Formula	Space group	System	Functional	Lowest optical phonon frequency at Γ (imaginary shown as negative) [cm⁻¹]
CuAlTe2	Pm	pressurized to 1 GPa	r2SCAN+D3(BJ)	25.62
B2 RuAl	-	-0.75% biaxial strain parallel to (110)	DFT (r2SCAN)	321.1
Zr3Ti3Ge2As	P-62m	+1% biaxial strain parallel to (0001)	DFT-PBEsol	136.5
R-Nb2O5	-	-	PET-OMat-S (machine-learned potential)	117.1